{"formula": "corundum (Al2O3)", "case": "niobium substituting for aluminum, charge +1, spin 1/2, about C1 symmetry, nucleus: Al with 6 O at 1.82 to 2.01 Å, 2.87 Å from the atom with the most spin", "xc": "PBEsol on HSE06 geometries", "aluminum-27 nuclear quadrupole coupling eQV_zz/h [MHz]": -2.49, "Voronoi spin population of the atom [electrons]": 0.006}
{"formula": "initially unpassivated palladium (111) surface with oxygen adsorbed to an areal density of 3.8 atoms/nm²", "case": "reaction O(g) → O(surface), 0.79 nm² slab cell", "xc": "RPBE//r²SCAN+rVV10", "remark": "r2SCAN+rVV10 missed its lab check; its electronic state is in doubt; r2SCAN+rVV10's magnetism here may be an artefact", "coverage-averaged reaction energy, 0 → this coverage [eV]": -3.77}
{"formula": "clean RuAl(110) surface", "case": "ordered monolayer of the thiol C12H10S (R-SH → RS* + ½ H2, R = biphenyl-4-yl), 3.19 × 10¹⁴ molecules/cm², 2 per cell", "xc": "rev-vdW-DF2", "remark": "r2SCAN+rVV10's magnetism here may be an artefact; a ring has leant over, and binds through its carbons", "average number of bonds between adsorbate and surface, N_b [per molecule]": 4.5, "average S–Ru bond length (molecule–surface) [Å]": 2.36, "adsorbate–substrate bond distance r(C–Al) [Å]": 2.20, "average C–Ru bond length (molecule–surface) [Å]": 2.31, "adsorbate–substrate bond distance r(S–Al) [Å]": 2.40}
{"formula": "bulk PbF2", "sg": "Fm-3m", "case": "etch reaction PbF2(s) + 2 HCOOH(g) → Pb(HCOO)2(g) + 2 HF(g)", "xc": "rev-vdW-DF2//r²SCAN+rVV10", "remark": "only r2SCAN+rVV10 has a lab check's verdict", "energy change of the overall reaction per etched atom [eV]": 1.92}